Simulation summary

According to DFT-HSE06, a Sr-on-Ti substitution in tetragonal lead titanium oxide (P4mm, tetragonal) has a distance between Sr and its nearest neighbor O in the 0 charge state of 2.32 angstrom, a Sr dopant offset from the lattice site at q = 0 of 0.21 angstrom, a distance between Sr and its nearest neighbor O in the -2 charge state of 2.28 angstrom and a Sr dopant offset from the lattice site at q = -2 of 0.22 angstrom.
At the DD-RSH-CAM level, Sr on Hf's site in HfZrO4 (Cmmm) shows a distance between Sr and its nearest neighbor O in the +1 charge state of 2.23 angstrom, a Sr dopant offset from the lattice site at q = +1 of 0.44 angstrom, a distance between Sr and its nearest neighbor O in the -1 charge state of 2.30 angstrom, a Sr dopant offset from the lattice site at q = -1 of 0.12 angstrom, a distance between Sr and its nearest neighbor O in the -2 charge state of 2.31 angstrom and a Sr dopant offset from the lattice site at q = -2 of 0.00 angstrom.
At the DFT-r2SCAN level, a Sr-on-Ge substitution in α-quartz germanium oxide (P3_121, trigonal) (remark: this charge state isn't settled) shows a distance between Sr and its nearest neighbor O in the +3 charge state of 2.40 angstrom, a Sr dopant offset from the lattice site at q = +3 of 1.20 angstrom, a distance between Sr and its nearest neighbor O in the 0 charge state of 2.44 angstrom, a Sr dopant offset from the lattice site at q = 0 of 1.44 angstrom, a distance between Sr and its nearest neighbor O in the -1 charge state of 2.45 angstrom and a Sr dopant offset from the lattice site at q = -1 of 1.25 angstrom.